DFT results

formula	space group	system	method	remark	result
SrGa2O4(100) surface	Ama2, no. 40	GaO termination above O and, on the other side, SrO termination above GaO	r²SCAN	-	average surface formation energy 1.01 J/m^2; energy of occupied surface states above the valence band maximum 1.09 eV; average tensile surface stress (τ_11 + τ_22)/2 -0.1 N/m
Zn8Se7S(110) surface	F-43m, no. 216	Zn4Se3S termination above Zn4Se4 and, on the other side, Zn4Se4 termination above Zn4Se3S	r²SCAN	-	average surface formation energy 0.43 J/m^2; average tensile surface stress (τ_11 + τ_22)/2 0.3 N/m
TmN(110) surface	Fm-3m, no. 225	a half-occupied layer of TmN termination above TmN, from the bulk band edges	HSE06	4f levels left out	E_vac − E_CBM 2.9 eV
Ga2Te5(100) surface	I4/m, no. 87	Te termination above Te and Ga2Te	r²SCAN+rVV10	-	direction-averaged surface stress (tensile positive) 0.2 N/m
Mg3Al2Si3O12	Ia-3d	Si vacancy	r²SCAN with HSE06 band edges	further charges may be stable	E_ZPL (electron capture, initial charge 0) 3.76 eV; Franck–Condon relaxation energy on electron trapping by the 0 charge state 3.72 eV; mean energy of the phonons coupled to electron capture by a center of charge 0 68 meV; S (Huang–Rhys, lower bound) for e⁻ capture at q = 0 54.7; classical energy barrier to non-radiative electron capture by the defect in charge state 0 0.00 eV
cubic BN	-	Li interstitial defect	HSE06	-	(+/0) charge transition level above the VBM 5.69 eV; (+/0) charge transition level below the CBM 0.11 eV
Ir3Si	I4/mcm, no. 140	single strontium impurity atom	r²SCAN	it replaces Ir	solution energy referenced to the solute chemical potential at saturation 4.69 eV; solute-induced volume change 13.8 Å³ per solute atom
CoSnTeO6(10-12) surface	P-31c, no. 163	2 O termination above O, from the bulk band edges	r²SCAN+U	-	ionisation energy 7.8 eV
BiPS4	Ibca, no. 73	H interstitial defect, under the most favorable growth conditions for the defect	r²SCAN+rVV10 with HSE06 band edges	-	defect formation energy E^f for a mid-gap Fermi level 0.50 eV
Y0.875Bi0.125VO4	I41/amd	random alloy	r²SCAN	-	formation energy -3.1 eV per atom
Mg3Se2S	Cc, no. 9	Tm at the Mg position, Wyckoff site 4a, x = 0, y = 0.08, z = 0	r²SCAN+rVV10 with HSE06 band edges	further charges may be stable; 4f levels left out	(+/0) charge transition level above the VBM 3.28 eV; (+/0) charge transition level below the CBM 0.57 eV
CuHgInTe3(100) surface	Cm, no. 8	HgTe termination above CuTe and, on the other side, In termination above Te	r²SCAN+rVV10	-	average surface formation energy 0.48 J/m^2; average tensile surface stress (τ_11 + τ_22)/2 0.2 N/m